Simulation summary

1. h-BN-like ZnS with 16.7% Cd substitution on the cation sublattice, layers constrained to be planar, fully relaxed, single Zn40Cd8S48 SQS: LDA (remark: not checked against measurements) total energy difference with respect to the wurtzite phase 332.4 meV per formula unit
2. zinc blende BeO with Zn on 8.33% of the cation sites, stress-free, one quasi-random Be44Zn4O48 cell: HSE06 on r2SCAN+rVV10 geometries (remark: not checked against measurements) total energy difference with respect to the wurtzite phase 12.6 meV per formula unit
3. Zn-Hf co-doped h-BN-like Al0.67Sc0.33N (8.33% Zn, 8.33% Hf of cation sites), constrained to be planar, fully relaxed, single Al24Sc16Hf4Zn4N48 SQS: r2SCAN+rVV10 (remark: not checked against measurements) total energy difference with respect to the wurtzite phase 45.7 meV per formula unit
4. cubic rocksalt (B1) AlN with zinc and germanium substituting 12.5% and 12.5% of the cations, respectively, fully relaxed, single Al36Zn6Ge6N48 SQS: r²SCAN (remark: the same calculation in r2SCAN+rVV10 missed its lab check) total energy difference with respect to the wurtzite phase 482.8 meV per formula unit